Computed values

- Co3Pd3Ni (R3m), (11-20) surface, 6.5 Å film: r²SCAN surface energy 1.82 J/m²
- BaPdZnAl (R3m), (11-20) surface, 6.5 Å film: r²SCAN+SOC surface energy 0.76 J/m²
- Hf$_{3}$Au$_{5}$ (P4/mmm), (110) facet, 7.4 Å film: PBEsol surface energy 1.47 J/m²
- ordered CuIn$_{0.5}$Al$_{0.5}$Te$_{2}$ (I-4), (100) facet, 12.2 Å film: r²SCAN+D4 surface energy 0.71 J/m²
- ordered Ta$_{0.75}$Nb$_{0.25}$P (Imm2), (100) facet, 4.9 Å film: LDA (remark: doubtful: it includes the strain energy of another functional's geometry) surface energy 2.76 J/m²
- ScTiN (Pnma), (100) facet, 5.3 Å film: r²SCAN+D3(BJ) (remark: doubtful: the cells may differ in a second way, such as a distortion that only some of them made, so their differences needn't come from the stated change) surface energy 2.03 J/m²
- La$_{4}$ZnAl$_{2}$ (R-3m), (10-11) facet, 4.5 Å film: HISS (remark: doubtful: it includes the strain energy of another functional's geometry) surface energy 0.96 J/m²
- ZrTiGeSi3 (C2), (100) surface, 4.3 Å film: r²SCAN surface energy 1.37 J/m²
- AlSiO$_{3}$ (P-31m), (10-10) facet, 8.2 Å film: HSE06 surface energy 1.44 J/m²
- Mg$_{2}$Pt (I4/mcm), (101) facet, 18.9 Å film: r²SCAN+SOC surface energy 1.24 J/m²
- VIr3 (P63/mmc), (0001) surface, 6.5 Å film: HSE06 (remark: doubtful: it includes the strain energy of another functional's geometry) surface energy 3.00 J/m²
- CoPtNiAl (R3m), (11-20) facet, 8.1 Å film: EAM (force field) surface energy 1.94 J/m²
- Nb$_{2}$CSb (R-3m), (11-20) facet, 6.5 Å film: r²SCAN+SOC (remark: doubtful: it includes the strain energy of another functional's geometry) surface energy 1.90 J/m²
- SnZrS3 (Pnma), (010) surface, 3.7 Å film: PET-MAD-S 1.6 (machine-learned potential) surface energy 0.37 J/m²
- Hf$_{2}$ZrN (Cmmm), (100) facet, 7.2 Å film: HSE06 (remark: doubtful: it includes the strain energy of another functional's geometry) surface energy 1.90 J/m²
- Y$_{2}$AuAg$_{3}$ (P4mm), (110) facet, 5.2 Å film: SOGGA (remark: doubtful: it includes the strain energy of another functional's geometry) surface energy 1.11 J/m²
- Sc$_{2}$Hf$_{3}$N$_{4}$ (P-3m1), (10-11) facet, 5.4 Å film: r²SCAN surface energy 2.34 J/m²
- Rh8Sn (I4/mmm), (110) surface, 11.5 Å film: r²SCAN+SOC surface energy 2.50 J/m²
- Y$_{2}$MnAsO$_{8}$ (I-4m2), (100) facet, 3.5 Å film: PET-OMat-S (machine-learned potential) surface energy 0.59 J/m²
- MoPt$_{2}$Ge$_{3}$ (Pmc2$_{1}$), (010) facet, 9.3 Å film: HSE06 (remark: doubtful: it includes the strain energy of another functional's geometry) surface energy 2.29 J/m²
- Ti$_{6}$MoCo$_{5}$ (Cmmm), (010) facet, 6.3 Å film: EAM (force field) surface energy 1.62 J/m²
- PdSn (P63/mmc), (10-10) surface, 7.1 Å film: N12 (remark: doubtful: it includes the strain energy of another functional's geometry) surface energy 0.85 J/m²
- PtAuAg2 (R-3m), (11-20) surface, 7.0 Å film: EAM (force field) surface energy 1.44 J/m²
- stannite Cu$_{2}$HgGeTe$_{4}$, (100) facet, 6.1 Å film: PBEsol surface energy 0.52 J/m²